MnHf4(PO4)6 (R-3) by r²SCAN+U → electron occupation of the 3d subshell per manganese atom 5.1, normalized first moment of the occupied Mn 3d projected density of states about the VBM -2.05 eV, electron occupation of the 5d subshell per hafnium atom 1.7, normalized first moment of the occupied Hf 5d projected density of states about the VBM -4.01 eV, electron occupation of the 3p subshell per phosphorus atom 1.0, normalized first moment of the occupied P 3p projected density of states about the VBM -5.14 eV
Y2Ru3Al (P63/mmc) by r2SCAN meta-GGA → electron occupation of the 4d subshell per yttrium atom 2.1, occupied Y 4d band centre relative to E_F -2.12 eV, electron occupation of the 4d subshell per ruthenium atom 7.3, occupied Ru 4d band centre relative to E_F -2.32 eV, electron occupation of the 3p subshell per aluminum atom 2.1, occupied Al 3p band centre relative to E_F -2.96 eV
Gd(SeO3)Cl (Pnma) by r2SCAN meta-GGA → electron occupation of the 3p subshell per chlorine atom 5.5, normalized first moment of the occupied Cl 3p projected density of states about the VBM -1.14 eV, electron occupation of the 2p subshell per oxygen atom 4.8, normalized first moment of the occupied O 2p projected density of states about the VBM -2.37 eV
C28H28CuN14 (P-1) by r²SCAN+rVV10 → electron occupation of the 1s subshell per hydrogen atom 0.7, normalized first moment of the occupied H 1s projected density of states about the VBM -7.03 eV
Ca3C3S (P1) by r2SCAN meta-GGA → electron occupation of the 2p subshell per carbon atom 3.6, electron occupation of the 3p subshell per sulfur atom 5.4, normalized first moment of the occupied S 3p projected density of states about the VBM -2.94 eV
K2Lu(CO3)(PO4) (P21/m) by r2SCAN meta-GGA → electron occupation of the 3p subshell per potassium atom 6.0, normalized first moment of the occupied K 3p projected density of states about the VBM -11.66 eV, electron occupation of the 5d subshell per lutetium atom 1.2, normalized first moment of the occupied Lu 5d projected density of states about the VBM -3.73 eV, electron occupation of the 4f subshell per lutetium atom 14, normalized first moment of the occupied Lu 4f projected density of states about the VBM -2.17 eV
AgAu2 (Immm) by r2SCAN meta-GGA → electron occupation of the 4d subshell per silver atom 9.9, occupied Ag 4d band centre relative to E_F -4.59 eV, electron occupation of the 5d subshell per gold atom 9.8, occupied Au 5d band centre relative to E_F -4.26 eV
SrPt2ZnGa (I-4m2) by r2SCAN meta-GGA → electron occupation of the 4p subshell per gallium atom 2.4, occupied Ga 4p band centre relative to E_F -3.60 eV
Y6Au2N (P2_1/c) by r2SCAN meta-GGA → electron occupation of the 4d subshell per yttrium atom 2.0, occupied Y 4d band centre relative to E_F -1.66 eV, electron occupation of the 5d subshell per gold atom 9.5, occupied Au 5d band centre relative to E_F -4.97 eV, electron occupation of the 2p subshell per nitrogen atom 4.2, occupied N 2p band centre relative to E_F -3.84 eV
SrYZn2 (P4/mmm) by r2SCAN meta-GGA → electron occupation of the 4d subshell per yttrium atom 2.6, occupied Y 4d band centre relative to E_F -1.55 eV, electron occupation of the 3d subshell per zinc atom 10, occupied Zn 3d band centre relative to E_F -7.27 eV
AgNiF6 (R-3) by r²SCAN+U → electron occupation of the 4d subshell per silver atom 8.9, normalized first moment of the occupied Ag 4d projected density of states about the VBM -3.56 eV, electron occupation of the 3d subshell per nickel atom 7.9, normalized first moment of the occupied Ni 3d projected density of states about the VBM -3.41 eV, electron occupation of the 2p subshell per fluorine atom 5.6, normalized first moment of the occupied F 2p projected density of states about the VBM -3.05 eV
Ta2Co2GaSb (I-42d) by r2SCAN meta-GGA → electron occupation of the 5d subshell per tantalum atom 4.0, normalized first moment of the occupied Ta 5d projected density of states about the VBM -2.07 eV, electron occupation of the 3d subshell per cobalt atom 8.0, normalized first moment of the occupied Co 3d projected density of states about the VBM -1.62 eV, electron occupation of the 4s subshell per gallium atom 1.2, normalized first moment of the occupied Ga 4s projected density of states about the VBM -6.55 eV
Hf3Zn3N (Fd-3m) by r2SCAN meta-GGA → electron occupation of the 5d subshell per hafnium atom 3.2, occupied Hf 5d band centre relative to E_F -2.44 eV, electron occupation of the 3d subshell per zinc atom 9.9, occupied Zn 3d band centre relative to E_F -7.50 eV, electron occupation of the 2p subshell per nitrogen atom 4.1, occupied N 2p band centre relative to E_F -5.39 eV
Sr2MnPt3Si4 (P-4m2) by r2SCAN meta-GGA → electron occupation of the 3d subshell per manganese atom 5.6, occupied Mn 3d band centre relative to E_F -2.97 eV, electron occupation of the 5d subshell per platinum atom 9.0, occupied Pt 5d band centre relative to E_F -4.13 eV, electron occupation of the 3p subshell per silicon atom 3.1, occupied Si 3p band centre relative to E_F -3.42 eV
FeZnGe4 (I4/mcm) by r2SCAN meta-GGA → electron occupation of the 3d subshell per iron atom 7.1, occupied Fe 3d band centre relative to E_F -2.30 eV, electron occupation of the 3d subshell per zinc atom 9.9, occupied Zn 3d band centre relative to E_F -8.14 eV, electron occupation of the 4s subshell per germanium atom 1.5, occupied Ge 4s band centre relative to E_F -8.68 eV
EuIr2 (Fd-3m) by r2SCAN meta-GGA → electron occupation of the 5d subshell per europium atom 1.9, occupied Eu 5d band centre relative to E_F -2.96 eV, electron occupation of the 4f subshell per europium atom 6.7, occupied Eu 4f band centre relative to E_F -0.38 eV, electron occupation of the 5d subshell per iridium atom 7.9, occupied Ir 5d band centre relative to E_F -2.79 eV
Ta2Pd6Pt (C2/m) by r2SCAN meta-GGA → electron occupation of the 5d subshell per tantalum atom 3.7, occupied Ta 5d band centre relative to E_F -3.38 eV, electron occupation of the 4d subshell per palladium atom 9.2, occupied Pd 4d band centre relative to E_F -3.37 eV, electron occupation of the 5d subshell per platinum atom 8.9, occupied Pt 5d band centre relative to E_F -4.13 eV
ordered Sr2CuW0.5Mo0.5O6 (P4/m) by r²SCAN+U → electron occupation of the 2p subshell per oxygen atom 5.1, normalized first moment of the occupied O 2p projected density of states about the VBM -2.59 eV
La5ScMg4 (P4/mmm) by r2SCAN meta-GGA → electron occupation of the 5d subshell per lanthanum atom 2.7, occupied La 5d band centre relative to E_F -1.09 eV, electron occupation of the 4f subshell per lanthanum atom 0.1, occupied La 4f band centre relative to E_F -0.61 eV, electron occupation of the 3d subshell per scandium atom 1.5, occupied Sc 3d band centre relative to E_F -0.81 eV
KHgF4 (I4/mcm) by r2SCAN meta-GGA → electron occupation of the 3p subshell per potassium atom 6.0, normalized first moment of the occupied K 3p projected density of states about the VBM -9.84 eV, electron occupation of the 5d subshell per mercury atom 9.5, normalized first moment of the occupied Hg 5d projected density of states about the VBM -5.21 eV, electron occupation of the 2p subshell per fluorine atom 5.6, normalized first moment of the occupied F 2p projected density of states about the VBM -2.23 eV
C18H14N4S3 (C2/c) by r²SCAN+rVV10 → electron occupation of the 3p subshell per sulfur atom 3.6, normalized first moment of the occupied S 3p projected density of states about the VBM -4.55 eV
Pt6Cu5In (P2/m) by r2SCAN meta-GGA → electron occupation of the 5p subshell per indium atom 2.3, occupied In 5p band centre relative to E_F -4.54 eV
Li2RaP2 (I4/mmm) by r2SCAN meta-GGA → electron occupation of the 3p subshell per phosphorus atom 4.5, normalized first moment of the occupied P 3p projected density of states about the VBM -2.50 eV
La2Pd3AgSb4 (P-4m2) by r2SCAN meta-GGA → electron occupation of the 4d subshell per silver atom 9.8, occupied Ag 4d band centre relative to E_F -5.51 eV, electron occupation of the 5s subshell per antimony atom 1.6, occupied Sb 5s band centre relative to E_F -9.92 eV, electron occupation of the 5p subshell per antimony atom 3.5, occupied Sb 5p band centre relative to E_F -3.57 eV